First-principles data

Calculations on C4H2NBr2 [P-1, No. 2] (NSP calculation) with r2SCAN+D4 yield a formation energy of 0.31 eV/atom.
Calculations on Ba3SrFeO5 [Cmcm, No. 63] with r2SCAN+U yield a total magnetic moment per atom of 0.00 μB/atom.